Calculated properties

Sn-substituted Pca2₁ HfO₂, 6.25% of cation sites, (111) film, -2% biaxial strain, Hf₃₀Sn₂O₆₄ SQS cell, single domain, axis 1 = long axis, axis 3 ∥ P (fluorite reference)
functional: GGA-PBEsol
remark: not checked against measurements
clamped-film piezoelectric coefficient d33,f along the film normal: -2.57 pm/V

CaCu5-type SrCu₅ [P6/mmm, No. 191]
functional: GGA-PBEsol
remark: not checked against measurements
Fermi surface area (both spin channels included): 30.1 Å⁻²
vF (Fermi-surface average): 6.93 ×10⁵ m/s
N(EF): 0.535 states/(eV atom)

a-InGaZnO₄ at a low density of 5.24 g/cm³, O atom (of a hydroxyl; neighbours In at 2.17 Å (which has 6 O), In at 2.17 Å (6 O); H at 0.973 Å; 0.97 Å from the defect) at interstitial H (charge +1; as a hydroxyl; nearest metals In at 2.4 Å, In at 2.6 Å, Ga at 2.9 Å, Ga at 3.0 Å and Zn at 3.2 Å)
functional: LAK on r²SCAN geometries
remark: such values missed their lab check; a learned potential made the glass
¹⁷O NMR quadrupolar coupling parameter C_Q: -6.10 MHz
EFG asymmetry parameter η: 0.59

hydrogen diffusion along the (101̄1)[12̄10] symmetric tilt grain boundary in hexagonal close-packed ruthenium
functional: RPBE
remark: the same calculation in r2SCAN missed its lab check
substitutional hydrogen energy relative to the most stable hydrogen state there: 1.49 eV
ΔE(H_i) relative to the most stable H state there: 0.00 eV